amorphous In-Zn oxide (In:Zn = 1:1), Zn atom (bonded to 4 O; 3.39 Å from the defect) at an O vacancy (charge +2; the missing O was bonded to 1 In and 2 Zn; nearest metals Zn at 2.0 Å, Zn at 2.1 Å, In at 2.2 Å, Zn at 3.4 Å and Zn at 3.6 Å) by r2SCAN (remark: such values missed their lab check; a learned potential made the glass) → quadrupole coupling C_Q of ⁶⁷Zn -27.3 MHz, field-gradient asymmetry η 0.31
gallium zinc oxide (amorphous, 1 Ga per 2 Zn), Zn atom (bonded to 4 O; 2.53 Å from the defect) at interstitial H (charge +1; as a hydroxyl; nearest metals Ga at 2.4 Å, Zn at 2.4 Å, Zn at 2.5 Å, Zn at 2.9 Å and Zn at 3.0 Å) by LAK on r2SCAN geometries (remark: such values missed their lab check; a learned potential made the glass; includes a lasting rearrangement of the glass) → quadrupole coupling C_Q of ⁶⁷Zn 23.5 MHz
amorphous InGaZnO_x (In/Ga/Zn molar ratio 2/1/3), Zn atom (bonded to 4 O; to 5 O without the defect; 2.50 Å from the defect) at an O vacancy holding one H (charge -1; as H on metal; the missing O was bonded to 1 Ga and 3 Zn; nearest metals Ga at 1.8 Å, Zn at 1.9 Å, Zn at 2.5 Å, Zn at 2.9 Å and Zn at 3.3 Å) by r2SCAN (remark: such values missed their lab check; a learned potential made the glass; it may ionize in a larger cell; metals trap two of the electrons, and in HSE06 such forms are almost never as stable as charge +1) → quadrupole coupling C_Q of ⁶⁷Zn -16.5 MHz, field-gradient asymmetry η 0.40
indium zinc oxide (amorphous, 1 In per 3 Zn), Zn atom (bonded to 4 O; 3.25 Å from the defect) at an O vacancy holding two H (charge 0; as two H on metals; the missing O was bonded to 1 In and 3 Zn; nearest metals In at 2.0 Å, Zn at 2.1 Å, Zn at 2.1 Å, Zn at 2.3 Å and In at 3.3 Å) by LAK on r2SCAN geometries (remark: such values missed their lab check; a learned potential made the glass) → quadrupole coupling C_Q of ⁶⁷Zn -12.9 MHz
indium zinc oxide (amorphous, 1 In per 2 Zn), Zn atom (bonded to 5 O at 1.98 to 2.14 Å), defect-free, quenched sample 6 by LAK on r2SCAN geometries (remark: such values missed their lab check; a learned potential made the glass) → quadrupole coupling C_Q of ⁶⁷Zn 11.4 MHz
indium zinc oxide (amorphous, 2 In per 1 Zn), Zn atom (neighbours O at 1.90, 2.03 and 2.06 Å; H at 1.70 Å; nearest metal Zn at 2.83 Å; 1.7 Å from the defect) at two interstitial H from a split H2 (charge 0; as one H on metal and a hydroxyl; the metals nearest to either H are Zn at 1.7 Å, In at 2.1 Å, In at 2.6 Å, In at 2.8 Å and In at 2.9 Å) by r2SCAN (remark: such values missed their lab check; a learned potential made the glass) → quadrupole coupling C_Q of ⁶⁷Zn -21.9 MHz, field-gradient asymmetry η 0.30
amorphous InGaZnO_x (In/Ga/Zn molar ratio 3/1/2), Zn atom (bonded to 4 O; 2.82 Å from the defect) at interstitial H (charge -1; as a hydroxyl; nearest metals Ga at 2.3 Å, Zn at 2.5 Å, In at 2.6 Å, In at 2.8 Å and Zn at 2.8 Å) by r2SCAN (remark: such values missed their lab check; a learned potential made the glass; it may ionize in a larger cell; metals trap two of the electrons, and in HSE06 such forms are almost never as stable as charge +1) → quadrupole coupling C_Q of ⁶⁷Zn 12.1 MHz, field-gradient asymmetry η 0.36
indium zinc oxide (amorphous, 1 In per 5 Zn), Zn atom (bonded to 3 O; 3.85 Å from the defect) at an O vacancy (charge 0; the missing O was bonded to 1 In and 3 Zn; nearest metals Zn at 1.7 Å, In at 1.8 Å, Zn at 2.1 Å, Zn at 2.2 Å and Zn at 3.2 Å) by HSE06 on r2SCAN geometries (remark: such values missed their lab check; a learned potential made the glass; includes a lasting rearrangement of the glass) → quadrupole coupling C_Q of ⁶⁷Zn 54.3 MHz
gallium zinc oxide (amorphous, 5 Ga per 1 Zn), Zn atom (with a share of the trapped electrons; neighbours O at 2.00, 2.08 and 2.18 Å; nearest metal Ga at 2.51 Å; 2.6 Å from the defect) at interstitial H (charge -1; as a hydroxyl; nearest metals Ga at 2.4 Å, Ga at 2.6 Å, Zn at 2.6 Å, Ga at 2.7 Å and Zn at 2.9 Å) by LAK on r2SCAN geometries (remark: such values missed their lab check; a learned potential made the glass; metals trap two of the electrons; includes a lasting rearrangement of the glass) → quadrupole coupling C_Q of ⁶⁷Zn -23.4 MHz, field-gradient asymmetry η 0.76
amorphous Ga-Zn oxide (Ga:Zn = 1:5), Zn atom (bonded to 4 O; 2.76 Å from the defect) at an O vacancy (charge +2; the missing O was bonded to 4 Zn; nearest metals Zn at 2.1 Å, Zn at 2.6 Å, Zn at 2.7 Å, Zn at 2.8 Å and Zn at 3.4 Å) by r2SCAN (remark: such values missed their lab check; a learned potential made the glass) → quadrupole coupling C_Q of ⁶⁷Zn 40.8 MHz, field-gradient asymmetry η 0.47
amorphous InGaZnO_x (In/Ga/Zn molar ratio 1/4/1), Zn atom (bonded to 5 O at 1.99 to 2.29 Å), defect-free, quenched sample 6 by r2SCAN with semicore states (remark: such values missed their lab check; a learned potential made the glass) → quadrupole coupling C_Q of ⁶⁷Zn 16.1 MHz
amorphous InGaZnO_x (In/Ga/Zn molar ratio 1/3/6), Zn atom (bonded to 4 O at 1.86 to 2.25 Å), defect-free, quenched sample 8 by r2SCAN with semicore states (remark: such values missed their lab check; a learned potential made the glass; the sign means little, as η is near 1) → quadrupole coupling C_Q of ⁶⁷Zn -35.5 MHz